Computed values

An interstitial platinum atom (Pt_i) in wurtzite GaN (space group P63mc) (μ_tot(q = +1) = 1 μB, μ_tot(q = 0) = 0 μB) was studied in HSE, where its ΔQ (+1/0) equals 2.42 amu^½ Å and its maximum atomic displacement between charge states +1 and 0 equals 0.17 Å.
N at the [1-210](10-12) STGB in hcp Ru (tilt axis [1-210], boundary plane (10-12)) (one impurity atom per 0.69 nm²) was studied in r²SCAN (remark: not checked against measurements), where its energy to move an interstitial solute from bulk Ru to the free surface, solute as found on cleavage (negative if bound) equals -2.36 eV.